| crystal | symmetry | theory | remark | result |
|---|---|---|---|---|
| Ge solute in Ag at 750 K | - | r²SCAN | - | free energy of segregation to grain boundaries -0.226 eV; segregation energy at the deepest site -0.431 eV; volume added per dissolved atom 0.09 Å³ |
| P21/c La2SiO5(100) on I41/a CaMoO4(112) | - | r²SCAN+rVV10 | - | work of separation 1.15 J/m²; shortest distance across 2.46 Å; interface dipole -1.96 eV |
| La(111) [Fm$\bar{3}$m] on BaS(100) [Fm$\bar{3}$m] | - | r²SCAN+rVV10 | this method failed a lab check: work of separation | work of separation 0.775 J/m² |
| WC(10$\bar{1}$0) [P$\bar{6}$m2] on a La$_{2}$O$_{2}$Te(101) [I4/mmm] substrate, lattice match 2 | - | r²SCAN+rVV10 with HSE06 band edges | this method failed a lab check: a barrier's change between two metals on one substrate | electron barrier 2.63 eV; hole barrier -0.00844 eV |
| Mg(0001) [P6$_{3}$/mmc] on KPrO$_{2}$(0001) [R$\bar{3}$m] | - | r²SCAN+rVV10 | - | shortest distance across 3.73 Å; interface dipole 2.03 eV |
| Sb(0001) on GeO2(0001) (quartz structure) | - | r²SCAN+rVV10 | - | spacing 3.28 Å |
| TiAl$_{3}$(112) [I4/mmm] on CuBS$_{2}$(101) [I$\bar{4}$2d] | - | r²SCAN+rVV10 | this method failed a lab check: work of separation | work of separation 1.84 J/m² |
| Zr$_{3}$Ge(100) [P4$_{2}$/n] on Cu(100) [Fm$\bar{3}$m] | - | r²SCAN+rVV10 | - | work of separation 3.24 J/m²; shortest distance across 2.51 Å; contact potential -1.12 eV |
| NaNO$_{3}$(10$\bar{1}$4) [R$\bar{3}$c] on CuGaS$_{2}$(110) [I$\bar{4}$2d] | - | r²SCAN+rVV10 | - | work of separation 0.469 J/m²; shortest distance across 2.09 Å; interface dipole -0.935 eV |
| ZrRh$_{3}$(100) [Pm$\bar{3}$m] on MoS$_{2}$(0001) [P6$_{3}$/mmc], lattice match 2 | - | r²SCAN+rVV10 | - | shortest distance across 2.22 Å; interface dipole -0.248 eV |
| HfGeTe$_{4}$(010) [Cmc2$_{1}$]/MgSe(100) [Fm$\bar{3}$m] heterojunction | - | r²SCAN+rVV10 with HSE06 band edges | - | valence offset (film less substrate) 0.649 eV; conduction offset (film less substrate) -1.24 eV |
| Nb$_{2}$Se$_{3}$(10$\bar{1}$) [P2$_{1}$/m] on Bi$_{12}$GeO$_{20}$(110) [I23], lattice match 2 | - | r²SCAN+rVV10 | - | shortest distance across 2.04 Å; interface dipole 0.906 eV |
| Sn(101) [I4$_{1}$/amd] on NbB(001) [Cmcm], lattice match 2 | - | r²SCAN+rVV10 | - | work of separation 2.66 J/m²; shortest distance across 2.39 Å; contact potential 0.755 eV |
| In$_{0.3125}$Ga$_{0.6875}$As/In$_{0.1875}$Al$_{0.375}$Ga$_{0.4375}$As heterojunction grown on In$_{0.125}$Al$_{0.875}$As(001) | - | HSE06 + SOC | - | electron barrier from the first layer into the second 0.459 eV; hole barrier from the first layer into the second 0.258 eV; computed first layer's gap 0.839 eV; computed second layer's gap 1.56 eV |
| a-Al$_{0.8}$Ti$_{0.2}$O$_{1.6}$ on a GaN substrate | - | dielectric-dependent PBE0 | a learned potential made the glass | computed insulator gap 6.31 eV |
| vertical BN/PtSSe heterostructure of monolayers | - | HSE06 with r²SCAN's spin-orbit shift | - | computed lower sheet's gap 2.11 eV; computed upper sheet's gap 5.65 eV |
| P63/mmc Ta4AlC3(0001) on F-43m ZnS(110) | - | r²SCAN+rVV10 | this method failed a lab check: work of separation | work of separation 2.34 J/m² |
| TiB(101) [Pnma] on PdCoO$_{2}$(0001) [R$\bar{3}$m] | - | r²SCAN+rVV10 | - | work of separation 5.70 J/m²; shortest distance across 2.29 Å; contact potential -0.604 eV |
| Mn$_{3}$FeP$_{4}$ | Pm | r²SCAN | - | bulk modulus 128 GPa |
| Im-3m Mo(110) on F-43m CdSe(110) | - | r²SCAN+rVV10 | this method failed a lab check: work of separation | work of separation 1.94 J/m² |
| In0.875Al0.0625Ga0.0625As/GaSb on GaSb(001) | - | HSE06 + SOC | - | electron barrier from the first layer into the second 0.810 eV; hole barrier from the first layer into the second -0.553 eV; computed first layer's gap 0.332 eV; computed second layer's gap 0.589 eV |
| DyCl$_{3}$(021) [Cmcm]/MoSe$_{2}$(0001) [P6$_{3}$/mmc] heterojunction | - | r²SCAN+rVV10 with HSE06 band edges | 4f levels left out | valence offset (film less substrate) -3.17 eV; conduction offset (film less substrate) 0.214 eV |
| MgI2 on BiITe | - | HSE06 with r²SCAN's spin-orbit shift | - | computed lower sheet's gap 1.17 eV; computed upper sheet's gap 4.25 eV |
| BiOI(001) [P4/nmm]/Ca$_{3}$Ti$_{2}$O$_{7}$(100) [Cmc2$_{1}$] heterojunction | - | r²SCAN+rVV10 with HSE06 band edges | - | valence offset (film less substrate) -1.47 eV; conduction offset (film less substrate) -3.49 eV |
| Bi$_{2}$Te$_{3}$(0001) [R$\bar{3}$m] on Sb$_{2}$S$_{3}$(100) [Pnma] | - | r²SCAN+rVV10 | - | work of separation 0.218 J/m²; shortest distance across 3.59 Å; interface dipole -0.0492 eV |
| I4/mmm TiGa3(101) on P63mc ZnS(10-10) [4H polytype] | - | r²SCAN+rVV10 | this method failed a lab check: work of separation | work of separation 1.27 J/m² |
| Cu(111) on ZrO2(110) (polar orthorhombic hafnia structure) | - | r²SCAN+rVV10 | - | spacing 2.09 Å |
| P4/mmm TiAl(101) on Cmcm MgTi2O5(001) | - | r²SCAN+rVV10 | - | shortest distance across 1.91 Å; interface dipole 0.275 eV |
| Fm-3m YB12(110) on I222 Ag2BaSnS4(100) | - | r²SCAN+rVV10 | - | shortest distance across 1.83 Å; interface dipole 0.201 eV |
| SrS(100) [Fm$\bar{3}$m]/LiAlGe(100) [F$\bar{4}$3m] heterojunction | - | r²SCAN+rVV10 with HSE06 band edges | - | valence offset (film less substrate) -3.26 eV; conduction offset (film less substrate) -0.170 eV |
| (10$\bar{1}$0)-oriented CaIn$_{2}$P$_{2}$ surface | P6$_{3}$/mmc | r²SCAN+rVV10 | - | surface energy 0.9 J/m² |
| NiGe(101) [Pnma] on InSe(0001) [P6$_{3}$/mmc] | - | r²SCAN+rVV10 | this method failed a lab check: work of separation | work of separation 0.672 J/m² |